Simulation summary

1. ZnPdRhTi in F-43m: r2SCAN meta-GGA 3d orbital population per Ti atom (occupied states) 2.8, centroid of the occupied Ti 3d PDOS (E_F = 0) -2.71 eV, 4d orbital population per Rh atom (occupied states) 8.5, centroid of the occupied Rh 4d PDOS (E_F = 0) -3.00 eV, 4d orbital population per Pd atom (occupied states) 9.3, centroid of the occupied Pd 4d PDOS (E_F = 0) -4.09 eV
2. Co3DyB2 in P6/mmm: r2SCAN meta-GGA (remark: metallic, and in good metals electrons carry most of the heat) K/μ 1.50, longitudinal wave velocity 6.52 km s⁻¹, transverse speed of sound 3.88 km s⁻¹, average acoustic velocity 4.29 km s⁻¹, θ_D 580 K, amorphous limit of the lattice thermal conductivity 1.6 W/m-K
3. Sr2CaPd3Sb4 in P-4m2, 121Sb Mössbauer spectrum: r²SCAN+rVV10 mean isomer shift δ with respect to InSb 0.24 mm/s
4. tetragonal MoNd2O6 in I41/acd: r2SCAN meta-GGA 5d orbital population per Nd atom (occupied states) 1.2, centroid of the occupied Nd 5d PDOS (E_VBM = 0) -2.16 eV, 4d orbital population per Mo atom (occupied states) 3.4, centroid of the occupied Mo 4d PDOS (E_VBM = 0) -4.74 eV, 2p orbital population per O atom (occupied states) 4.8, centroid of the occupied O 2p PDOS (E_VBM = 0) -2.33 eV